Task: estimate the r2SCAN with HSE06 band edges result for tungsten substituting for beryllium (WBe) in bromellite (BeO) (best-case growth conditions for incorporation, μ_W = 0 eV and μ_Be = -2.8 eV with the elemental standard states as zero) (remark: not checked against measurements).
Answer: formation energy at the VBM for charge state +1 2.91 eV, formation energy at the VBM for charge state 0 8.69 eV, formation energy at the VBM for charge state -1 15.83 eV, formation energy at the VBM for charge state -2 23.70 eV and defect formation energy at mid-gap 7.69 eV

Q: What does r2SCAN with HSE06 band edges give for platinum substituting for aluminum (PtAl) in AlInP2 in P-4m2 (best-case growth conditions for incorporation, μ_Pt = -1.34 eV and μ_Al = -0.98 eV with the elemental standard states as zero) (remark: not checked against measurements)?
A: The formation energy at the VBM for charge state +2 is 1.99 eV, the formation energy at the VBM for charge state +1 is 2.00 eV, the formation energy at the VBM for charge state 0 is 2.52 eV, the formation energy at the VBM for charge state -1 is 3.53 eV, the formation energy at the VBM for charge state -2 is 5.35 eV and the formation energy at the VBM for charge state -3 is 7.73 eV.

Q: What does r2SCAN with HSE06 band edges give for selenium substituting for fluorine (SeF) in CaF2 in Fm-3m (best-case growth conditions for incorporation, μ_Se = 0 eV and μ_F = -4.05 eV with the elemental standard states as zero) (remark: not checked against measurements)?
A: The formation energy at the VBM for charge state +2 is -2.75 eV, the formation energy at the VBM for charge state +1 is 0.20 eV, the formation energy at the VBM for charge state 0 is 4.24 eV, the formation energy at the VBM for charge state -1 is 9.35 eV and the defect formation energy at mid-gap is 4.24 eV.

Q: What does HSE give for cobalt at an interstitial site (Co_{i}) in cubic Y2O3 (atoms exchanged with reservoirs of the pure elements) (remark: a lower state may be missing; a hybrid suits this metal reservoir poorly; not checked against measurements)?
A: The formation energy at the VBM for charge state 0 is 3.67 eV, the formation energy at the VBM for charge state -1 is 8.75 eV and the formation energy at the VBM for charge state -2 is 14.26 eV.

Q: What does r2SCAN+rVV10 with HSE06 band edges give for strontium substituting for bismuth (SrBi) in BiSbTe3 in P2/m (chemically ordered alloy, growth conditions giving the lowest formation energy, Δμ(Sr) = -4.04 eV, Δμ(Bi) = -0.67 eV with respect to elemental Sr and Bi) (remark: an unsure finite-size correction; not checked against measurements)?
A: The formation energy at the VBM for charge state -1 is 0.72 eV and the defect formation energy at mid-gap is 0.42 eV.

Q: What does r2SCAN with HSE06 band edges give for platinum substituting for aluminum (PtAl) in Al3InP4 in P-43m (chemically ordered alloy, growth conditions giving the lowest formation energy, Δμ(Pt) = -1.34 eV, Δμ(Al) = -0.98 eV with respect to elemental Pt and Al) (remark: the defect may not keep this charge in a larger cell; not checked against measurements)?
A: The formation energy at the VBM for charge state +3 is 2.35 eV.

Task: estimate the r2SCAN with HSE06 band edges result for rhodium substituting for silicon (RhSi) in Si2CN4 in Aea2 (Δμ_Rh = 0 eV, Δμ_Si = -2.98 eV, relative to the elemental phases) (remark: the host itself is unstable; the chemical potentials are unsure; not checked against measurements).
Answer: formation energy at the VBM for charge state +2 2.85 eV, formation energy at the VBM for charge state +1 2.89 eV, formation energy at the VBM for charge state 0 4.03 eV, formation energy at the VBM for charge state -1 6.33 eV, formation energy at the VBM for charge state -2 10.26 eV and defect formation energy at mid-gap 3.45 eV

Task: estimate the r2SCAN+rVV10 with HSE06 band edges result for antimony substituting for tellurium (SbTe) in tellurobismuthite (Bi2Te3) (at the 6c position surrounded by 3 Bi and 2 Te atoms at 3.36 Å on average, optimal growth conditions for incorporation there, with Sb and Te chemical potentials of 0 and -0.43 eV referenced to the pure elements) (remark: not checked against measurements).
Answer: formation energy at the VBM for charge state +1 0.66 eV, formation energy at the VBM for charge state -1 0.75 eV and defect formation energy at mid-gap 0.32 eV

Task: estimate the r2SCAN with HSE06 band edges + a polaron self-interaction correction result for tungsten substituting for tin (WSn) in SnZn2O4 in P4122 (best-case growth conditions for incorporation, μ_W = -1.16 eV and μ_Sn = 0 eV with the elemental standard states as zero) (remark: not checked against measurements).
Answer: formation energy at the VBM for charge state +1 -2.37 eV

Q: What does r2SCAN with HSE06 band edges give for interstitial Pt in α-Ga2O3 in R-3c (in the growth that favours it most, with chemical potentials relative to the elements of 0 eV for Pt) (remark: a lower state may be missing; an unsure finite-size correction; not checked against measurements)?
A: The formation energy at the VBM for charge state +3 is -1.65 eV.

Task: estimate the r2SCAN+rVV10 with HSE06 band edges result for lithium at an interstitial site (Li_{i}) in AlGaSb2 in P-4m2 (alloy with ordered site occupancies, growth conditions best suited to forming the defect, μ_Li − μ_Li(elemental) = -0.88 eV) (remark: a lower state may be missing; not checked against measurements).
Answer: formation energy at the VBM for charge state +1 -0.14 eV and defect formation energy at mid-gap 0.41 eV

Q: What does r2SCAN+rVV10 with HSE06 band edges give for cerium substituting for molybdenum (CeMo) in 3R-MoS2 in R3m (best-case growth conditions for incorporation, μ_Ce = -6.04 eV and μ_Mo = -2.77 eV with the elemental standard states as zero) (remark: not converged with the cell's size; a lower state may be missing; not checked against measurements)?
A: The formation energy at the VBM for charge state 0 is 4.40 eV.

Q: What does r2SCAN with HSE06 band edges give for Fe on In's site in wurtzite InN in P63mc (with chemical potentials relative to the elements of -0.11 eV for Fe and 0 eV for In) (remark: an unsure finite-size correction; not checked against measurements)?
A: The formation energy at the VBM for charge state +3 is -0.05 eV, the formation energy at the VBM for charge state +2 is 0.03 eV, the formation energy at the VBM for charge state +1 is 0.22 eV, the formation energy at the VBM for charge state 0 is 0.66 eV and the defect formation energy at mid-gap is 0.56 eV.

Task: estimate the r2SCAN with HSE06 band edges result for potassium substituting for aluminum (KAl) in Al8SbAs7 in F-43m (site 16e of an ordered alloy, 4 As neighbours, ⟨d⟩ = 2.48 Å, most favourable growth regime, elemental-referenced chemical potentials of -1.19 eV (K) and -0.47 eV (Al)) (remark: not converged with the cell's size; not checked against measurements).
Answer: formation energy at the VBM for charge state 0 4.32 eV and formation energy at the VBM for charge state -2 5.96 eV

Task: estimate the r2SCAN with HSE06 band edges + a hydrogenic model with r2SCAN's band mass result for Cl on O's site in MgZnO2 in Pmc21 (an ordered alloy, on the 2a site with 2 Mg + 2 Zn neighbours at a mean 1.98 Å, in the growth that favours it most, with chemical potentials relative to the elements of -2.07 eV for Cl and -3.28 eV for O) (remark: the host itself is unstable; the chemical potentials are unsure; not converged with the cell's size; not checked against measurements).
Answer: formation energy at the VBM for charge state 0 1.74 eV

Q: What does HSE give for molybdenum at an interstitial site (Mo_{i}) in rhombohedral perovskite AlLaO3 (atoms exchanged with reservoirs of the pure elements) (remark: a lower state may be missing; a hybrid suits this metal reservoir poorly; not checked against measurements)?
A: The formation energy at the VBM for charge state -2 is 19.86 eV.

Task: estimate the r2SCAN+rVV10 with HSE06 band edges result for Sr on Cd's site in zinc-blende CdTe in F-43m (in the growth that favours it most, with chemical potentials relative to the elements of -3.01 eV for Sr and 0 eV for Cd) (remark: not checked against measurements).
Answer: formation energy at the VBM for charge state +2 1.58 eV, formation energy at the VBM for charge state 0 1.25 eV and defect formation energy at mid-gap 1.25 eV

Q: What does r2SCAN with HSE06 band edges give for calcium substituting for gallium (CaGa) in AlGa7As8 in F-43m (ordered alloy, 24g site, 4 As nearest neighbours at a mean 2.46 Å, under the growth conditions most favourable to the defect, Δμ_Ca = -2.56 eV, Δμ_Ga = -0.87 eV) (remark: not checked against measurements)?
A: The formation energy at the VBM for charge state 0 is 2.57 eV, the formation energy at the VBM for charge state -1 is 2.74 eV and the defect formation energy at mid-gap is 2.00 eV.

Task: estimate the r2SCAN with HSE06 band edges result for silver at an interstitial site (Ag_{i}) in FeSi-type RuSi (under the most favourable growth conditions for the dopant, Δμ_Ag = 0 eV relative to the elemental phase) (remark: an unsure finite-size correction; a lower state may be missing; the guest may have taken a host atom's site; not checked against measurements).
Answer: formation energy at the VBM for charge state +1 6.35 eV and defect formation energy at mid-gap 6.72 eV

Task: estimate the r2SCAN with HSE06 band edges result for platinum substituting for cadmium (PtCd) in zincblende CdS in F-43m (best-case growth conditions for incorporation, μ_Pt = -0.14 eV and μ_Cd = -0.66 eV with the elemental standard states as zero) (remark: not checked against measurements).
Answer: formation energy at the VBM for charge state +2 1.49 eV, formation energy at the VBM for charge state +1 1.47 eV, formation energy at the VBM for charge state 0 2.42 eV, formation energy at the VBM for charge state -1 4.18 eV, formation energy at the VBM for charge state -2 6.70 eV and defect formation energy at mid-gap 2.42 eV

Q: What does r2SCAN with HSE06 band edges give for palladium at an interstitial site (Pd_{i}) in AlGa3P4 in P-43m (alloy with ordered site occupancies, growth conditions best suited to forming the defect, μ_Pd − μ_Pd(elemental) = -0.74 eV) (remark: a lower state may be missing; the defect may not keep this charge in a larger cell; an unsure finite-size correction; not checked against measurements)?
A: The formation energy at the VBM for charge state +3 is 2.78 eV.

Task: estimate the r2SCAN with HSE06 band edges result for palladium substituting for yttrium (PdY) in YAG (Al5Y3O12) in Ia-3d (best-case growth conditions for incorporation, μ_Pd = -0.09 eV and μ_Y = -8.43 eV with the elemental standard states as zero) (remark: not checked against measurements).
Answer: formation energy at the VBM for charge state +2 0.07 eV, formation energy at the VBM for charge state +1 0.66 eV, formation energy at the VBM for charge state 0 2.24 eV, formation energy at the VBM for charge state -1 4.89 eV, formation energy at the VBM for charge state -2 9.11 eV and defect formation energy at mid-gap 1.77 eV

Q: What does r2SCAN with HSE06 band edges give for silver substituting for titanium (AgTi) in TiZrPb2O6 in R3m (best-case growth conditions for incorporation, μ_Ag = 0 eV and μ_Ti = -8.05 eV with the elemental standard states as zero) (remark: not checked against measurements)?
A: The formation energy at the VBM for charge state 0 is 3.52 eV, the formation energy at the VBM for charge state -1 is 4.27 eV, the formation energy at the VBM for charge state -2 is 5.68 eV and the formation energy at the VBM for charge state -3 is 7.29 eV.